Calculated properties

- Pb2BiNbO6 (Amm2): MACE-MPA-0 (machine-learned potential) V/N 17.6 Å³ per atom